At the DFT-PBEsol level, Ba3Ac (space group P63/mmc) shows a density of states within about 0.4 eV of the Fermi energy of 1.686 states/eV per atom.
According to DFT-PBE, In<sub>5</sub>P<sub>3</sub>AsSb (space group R3m) has an elastic stiffness c44 of 22.91 GPa.